Computed values

Task: estimate the HSE06 result for the (110) facet of Hf3RhCu2 (P4/mmm) (film 9.2 angstroms in thickness).
Answer: D(E) averaged from about 0.2 eV below to about 0.2 eV above EF 0.669 states/eV per atom

Task: estimate the vdW-DF-cx result for the (001) facet of Mn2Fe (C2/c) (film 3.9 angstroms in thickness).
Answer: D(E) averaged from about 0.2 eV below to about 0.2 eV above EF 1.132 states/eV per atom

Q: What does PBEsol give for a (110) film of Ti3Fe2Pd (about 8 Å thick (on the ordered crystal's own axes), with Mn for the outermost Fe)?
A: The D(E) averaged from about 0.2 eV below to about 0.2 eV above EF is 0.975 states/eV per atom.

Q: What does HSE06 give for the (11-20) surface of In3PSb2 (P-3m1) (8.0 Å film)?
A: The D(E) averaged from about 0.2 eV below to about 0.2 eV above EF is 0.409 states/eV per atom.

Task: estimate the HSE06 result for a (110)-oriented film of RhPt2Ni2Al5 (ca. 8 Å thick, in the ordered crystal's own setting, outermost Pt sites occupied by Ag).
Answer: D(E) averaged from about 0.2 eV below to about 0.2 eV above EF 0.319 states/eV per atom

Task: estimate the MS1 result for the (100) surface of AgInBi (Immm) (8.3 Å film) (remark: doubtful).
Answer: D(E) averaged from about 0.2 eV below to about 0.2 eV above EF 0.418 states/eV per atom

Task: estimate the SOGGA result for the (001) facet of Ba3Pd3Cu (C2/m) (film 14.9 angstroms in thickness).
Answer: D(E) averaged from about 0.2 eV below to about 0.2 eV above EF 0.352 states/eV per atom

Q: What does HSE12 give for Ru2NiAl2 (I4mm)?
A: The D(E) averaged from about 0.2 eV below to about 0.2 eV above EF is 0.537 states/eV per atom.

Task: estimate the r2SCAN+SOC result for the (11-20) facet of PdCu2Sn2 (P-6m2) (film 8.8 angstroms in thickness) (remark: doubtful).
Answer: D(E) averaged from about 0.2 eV below to about 0.2 eV above EF 0.466 states/eV per atom

Task: estimate the SG4 result for the (001) facet of Nb2W2Mo3 (C2/m) (film 14.1 angstroms in thickness).
Answer: D(E) averaged from about 0.2 eV below to about 0.2 eV above EF 0.719 states/eV per atom

Q: What does r2SCAN give for a (10-10) film of Ti2Ge (about 12 Å thick, with W for the outermost Ti)?
A: The D(E) averaged from about 0.2 eV below to about 0.2 eV above EF is 0.656 states/eV per atom.

Task: estimate the r2SCAN+rVV10 result for the (001) facet of Ti4In2C (I41/amd) (film 12.7 angstroms in thickness).
Answer: D(E) averaged from about 0.2 eV below to about 0.2 eV above EF 0.952 states/eV per atom